Calculated properties

Crystal	Case	Theory	Remark	Result
β-Ga2O3 (C2/m) with Y on 4.17% of the Ga sites (1.6×10²¹ cm⁻³)	periodic array of neutral dopants, site beside 6 O, at the undoped r2SCAN lattice, site symmetry m	r2SCAN meta-GGA	not checked against measurements	lattice strain along a if the cell were freed 0.710 %; lattice strain along b if the cell were freed 0.910 %; lattice strain normal to a and b if the cell were freed 0.366 %; relative change in lattice parameter per unit dopant concentration 4.18 Å3; calculated band gap change due to dopant-induced lattice strain alone -0.157 eV
the gas-phase protolysis MoCl5 + CH3CH(CH3)OH → Mo(CH3CH(CH3)O)Cl4 + HCl	-	ωB97X-D3(BJ)	-	length of the newly formed Mo–O bond in the first product 1.75 Å; Mayer bond order between the newly bonded Mo and O atoms in the first product 1.22; partial atomic charge (Hirshfeld) on Mo in product 1 0.71 e; length of the new hydrogen–chlorine bond in the second reaction product 1.28 Å; MBO(H–Cl) for the new bond in the second product 0.99
amorphous phase of In-Ga-Zn-O with 1:1:4 cation stoichiometry	O atom (bonded to 1 Ga and 2 Zn at 1.86 to 1.98 Å), quenched structure 1, no defects	r2SCAN meta-GGA	such values missed their lab check; a learned potential made the glass	nuclear quadrupole coupling constant C_Q of ¹⁷O 5.22 MHz; electric field gradient asymmetry parameter 0.50
amorphous In-Ga oxide (In:Ga = 1:2)	O atom (bonded to 2 In and 1 Ga at 1.85 to 2.14 Å), defect-free, quenched sample 1	r2SCAN with semicore states	such values missed their lab check; a learned potential made the glass	nuclear quadrupole coupling constant C_Q of ¹⁷O 4.20 MHz
gas-phase dissociation WMe⁺ → W⁺ + CH3	-	ωB97M-V//ωB97X-D3(BJ)	not checked against measurements	dissociation energy (T = 0 K) 2.99 eV
In2O3 in the amorphous phase	O atom (of a hydroxyl; neighbours In at 2.14 Å (which has 6 O), In at 2.17 Å (6 O), In at 2.20 Å (5 O); H at 1.044 Å; 1.04 Å from the defect) at interstitial H (charge +1; as a hydroxyl; nearest metals In at 2.5 Å, In at 2.6 Å, In at 2.7 Å, In at 2.7 Å and In at 2.7 Å)	HSE06 ΔSCF on r2SCAN geometries	a learned potential made the glass; without the cell's charged background, about 0.2 eV higher per unit of positive charge	EB(O 1s) − ⟨EB(O 1s, defect-free film)⟩ 1.02 eV
a-InGaZnO4 (low density, 5.24 g/cc)	Ga atom (bonded to 4 O; 3.56 Å from the defect) at interstitial H (charge -1; as H on metal; nearest metals Zn at 1.6 Å, Zn at 1.7 Å, Ga at 2.7 Å, Zn at 3.1 Å and In at 3.1 Å)	r2SCAN meta-GGA	not checked against measurements; a learned potential made the glass; usually not the lowest form at this charge; without the cell's charged background, about 0.2 eV higher per unit of positive charge; with the core hole its sign may differ	Ga 1s BE shift (initial state only) vs. mean Ga BE of the defect-free film -0.12 eV; initial-state contribution to the Ga 1s binding energy shift, referenced to the same atom with no defect present -0.12 eV
an isolated pair of neutral In and Sn atoms	lowest electronic state found, head-on collision, by centre-of-mass energy	scalar-relativistic CCSD(T)	not checked against measurements; less sure, as one determinant describes the pair poorly	closest-approach distance at 300 eV 0.989 Å
aqueous-phase ligand substitution [Zn(H2O)6]²⁺ + CO3²⁻ → [Zn(HCO3)(OH)(H2O)3] + 2 H2O	ligand, in any protonation state: carbonate	ωB97M-V/C-PCM//B3LYP-D4 with no outer waters	the same calculation in ωB97M-V/SMD missed its lab check	common logarithm of the equilibrium binding constant at 25 °C 26.8
the reaction NiCp2* → Ni(Cp)* + (Cp)* on Si-terminated NiSi2(111)	-	rev-vdW-DF2	this method missed its lab check; DFT didn't follow the whole path	Ea from the adsorbed reactant 0.63 eV; transition-state energy referenced to the vapour-phase reactant -0.60 eV
CaF2-type Ga2Pt	no grain boundaries, completely diffuse surface scattering, orientation average	r2SCAN + spin-orbit coupling + a Boltzmann size-effect model	not checked against measurements; its bulk resistivity comes from a calculation that missed its lab check; the phonons aren't converged	ρ(295 K) of a square wire, w = h = 5 nm 27.9 micro-ohm cm; ρ(295 K) of a square wire, w = h = 10 nm 19.5 micro-ohm cm; ρ(295 K) of a square wire, w = h = 20 nm 15.4 micro-ohm cm; ρ(295 K) of a square wire, w = h = 50 nm 13.0 micro-ohm cm
hydroxylated α-cristobalite SiO2(101) (single silanols, 4.9 OH/nm²)	C atom (in C8H22HfN3; bonded to 2 H, N and C; one of 4 alike) of the adsorbed product of the step O-Hf(NEt2)3* + NH3 → O-Hf(NH2)(NEt2)2* + HNEt2 (earlier: Hf(NEt2)4 binds at O-H and loses NEt2 as HNEt2), coverage = 0.61/nm2	r2SCAN on r2SCAN+rVV10 geometries	the product may have lower forms	C Bader charge (ground state) 0.42 e; Bader charge on C in the core-hole state, including the charge of the hole -0.71 e; ΔN_Bader of the adsorbate (core-hole state minus ground state, overestimates charge transfer) 0.09; range of initial-state C 1s core-level shifts among like atoms (max − min) 0.35 eV
a single Ir adatom on Rh(111)	-	r2SCAN+rVV10	this method missed its lab check on barriers; functionals disagree on its spin; the slab's magnetism may be an artefact	adatom migration barrier for hopping in the most favourable direction 0.197 eV
fragmentation of the adsorbed aluminum amidinate Al(Me-amd)(CH3)2 into adsorbed Al(Me-amd)(CH3) and adsorbed CH3 on Al3Sc(111) terminated by a plane of aluminum and scandium atoms	Me-amd: N,N'-dimethylacetamidinate	optB88-vdW//rev-vdW-DF2	the same calculation in rev-vdW-DF2 missed its lab check	Ea from the adsorbed reactant 0.59 eV; transition-state energy referenced to the vapour-phase reactant -0.81 eV
wurtzite AlN doped with Sc (33.3% of all cation sites), with the dopants filling adjacent c-planes in sequence	variable-cell relaxation to zero stress, Al32Sc16N48 supercell	DFT-LDA	the same calculation in r2SCAN+rVV10 missed its lab check	high-frequency dielectric constant perpendicular to the c axis 5.48; optical dielectric constant along the c-axis 5.51
Cu at the (10-12)[1-210] symmetric tilt grain boundary in hcp Ru	substituting for Ru, 2.92 solute atoms per nm²	LAK + Landauer transport	the same calculation in r2SCAN missed its lab check on pure metals' clean boundaries; may not be converged	solute-induced increase in specific grain boundary resistance -0.008 fΩ m²; specific resistance (resistance × area) 0.542 fΩ m²; mean electron reflectivity 48.6 %; areal Landauer conductance 0.8969 ×10¹⁵ S/m²